| crystal | symmetry | theory | formation energy from the elements [eV atom⁻¹] |
|---|---|---|---|
| HgKSbSr | F-43m | r2SCAN+rVV10 | -0.77 |
| CuGa2Mg | R3m | r²SCAN | -0.12 |
| CoGaY | C2/m | r²SCAN | -0.41 |
| Cr2Pt9Sb | P4/mmm | r²SCAN | -0.28 |
| PdY4 | I-42d | r²SCAN | -0.29 |
| Br6MoPb | C2/m | r2SCAN+U+rVV10 | -0.75 |
| Ta4CrFe3 | P4/mmm | r²SCAN | -0.02 |
| CeCl4Rb | Pnma | r2SCAN+U | -2.58 |